With PBEsol, we obtain for orthorhombic intermetallic Hf6Re2WPt3 (Cmmm) a formation energy of -0.7 eV/atom.
With PBEsol, we obtain for tetragonal intermetallic MgY5Sc4 (P4/mmm) a volume of 27 Å³/atom.
Calculations on a tetragonal intermetallic Ti5InBi2(101) slab (I4/mcm) (12.0 Å thick layer) with PBEsol yield a computed band gap of 0.0 eV.
With SG4, we obtain for an orthorhombic intermetallic HfPtZn(100) slab (Cmcm) (4.3 Å thick layer) (remark: doubtful) a density of states within about 0.2 eV of the Fermi level of 0.704 states/eV per atom.
With PBEsol, we obtain for the (010) surface of Ag2TlAsS4 (I222) (10.2 Å film) an ionization energy of 5.2 eV.
Calculations on a free-standing 2D crystal of rhombohedral nickel selenide (NiSe) (R-3m) (4-layer stack) with r2SCAN+D3(BJ) yield a density of states within about 0.2 eV of the Fermi level of 0.735 states/eV per atom.
Calculations on the neutral Pd vacancy (VPd) (next to 4 Nb and 8 Pd) in tetragonal intermetallic NbPd6Zn (P4/mmm) (supercell of 32 atoms) with HSE06 yield a density of states within about 0.4 eV of the Fermi level of 0.230 states/eV per atom.
In the lab, Ag (Fm-3m) shows a mean surface energy of 1.14 J/m². Calculations on a hcp Ag(10-11) slab (8.8 Å thick layer) with HSE06 (remark: doubtful: it includes the strain energy of another functional's geometry) yield a surface energy of 0.8 J/m2.
Calculations on a neutral Y-on-Ga antisite in Y2GaSi2 (P4/mbm) (30-atom cell) with r²SCAN yield a density of states within about 0.4 eV of the Fermi level of 0.388 states/eV per atom.
Calculations on a monoclinic PbGe2F6(010) slab (C2/m) (6.9 Å thick layer) with HISS+SOC (remark: doubtful: the cells may differ in a second way, such as a distortion that only some of them made, so their differences needn't come from the stated change) yield a computed smallest direct gap of 5.614 eV.
With r²SCAN, we obtain for a substitutional As impurity at the Te site (AsTe) (next to 1 Ag and 3 Mn) in trigonal sodium silver manganese telluride (NaAgMnTe2) (P3m1) (1 in every 12 substituted) (remark: not the ground state) a lattice constant a of 4.522 Å, a lattice constant c of 7.686 Å, a mean distance from the doped site to its 4 nearest neighbours of 2.615 Å and a change in volume per atom of -2.037 %.
With PBEsol, we obtain for tetragonal intermetallic TaV4Mo5 (P4/mmm) an elastic constant C33 of 406.0 GPa, an elastic constant C44 of 50.86 GPa, a Poisson's ratio (Hill average) of 0.362, a longitudinal speed of sound in a polycrystal of 5.861 km/s, a transverse speed of sound in a polycrystal of 2.725 km/s and an elastic Debye temperature of 374.7 K.
With PBEsol, we obtain for trigonal sodium silver cadmium selenide (NaAgCdSe2) (P3m1) (remark: without LO-TO splitting) a highest zone-center phonon frequency of 171 cm-1.
With r2SCAN+rVV10, we obtain for rhombohedral tin oxide (Sn2O3) (R-3) a formation energy of -1.7 eV/atom.
Calculations on a substitutional Ge impurity at the Nb site (GeNb) in 2H-NbS2 (P63/mmc) (1 in every 8 substituted) with r2SCAN+D3(BJ) yield a lattice constant a of 3.358 Å, a lattice constant c of 11.98 Å, a mean distance from the doped site to its 6 nearest neighbours of 2.515 Å and a change in volume per atom of 1.742 %.
With N12-SX, we obtain for a free-standing 2D crystal of triclinic AgBSe2 (P-1) (thickness 1 layer) a mean electron effective mass of 0.54 m_e.
With r²SCAN, we obtain for the (001) surface of Ti2Mo (I4/mmm) (18.9 Å film) a density of states within about 0.2 eV of the Fermi level of 1.531 states/eV per atom.
Calculations on monoclinic intermetallic MoAl5 (C2/c) with HSE06 yield a density of states within about 0.4 eV of the Fermi level of 0.214 states/eV per atom.
With r2SCAN+rVV10, we obtain for As substituting for Se (site 4 of 6) in Cd5HgSe6 (Cm) (1 in 18) a computed widest gap near the Fermi level of 0.467 eV and a computed gap between filled and empty levels of 0.000 eV.
Calculations on a monoclinic intermetallic Nb5In2(001) slab (C2/m) (14.7 Å thick layer) with PBEsol yield a work function of 3.9 eV.
With HSE06, we obtain for the neutral Ru vacancy (VRu) (next to 8 Hf) in orthorhombic intermetallic Hf3ZrRu4 (Pmmm) (supercell of 32 atoms) a density of states within about 0.4 eV of the Fermi level of 0.211 states/eV per atom.
Calculations on a substitutional Hg impurity at the Au site (HgAu) in a sheet of tin gold fluoride (SnAu2F8) (1 in every 6 substituted) with r²SCAN yield a lattice constant a of 4.897 Å, a lattice constant b of 7.880 Å, a height between the outermost atoms of 3.208 Å, a mean distance from the doped site to its 3 nearest neighbours of 2.131 Å and a change in area per atom of 0.676 %.
Calculations on a substitutional P impurity at the O site (PO) (site 2 of 2) in rhombohedral calcium nickel oxide (CaNi4O8) (R-3m) (3.12% P-doped) with PBEsol (remark: doubtful: the moment doesn't fit the electron count, so bands are partly filled on this k-mesh) yield a density of states within about 0.4 eV of the Fermi level of 0.558 states/eV per atom, a spin polarisation near the Fermi level of 36.21 %, a net spin moment of the cell of 6.652 μB and a largest spin moment on one atom of 1.261 μB.
Calculations on tetragonal intermetallic HfIn2 (I41/amd) with WC (remark: doubtful: it includes the strain energy of another functional's geometry) yield a formation energy of -0.2 eV/atom.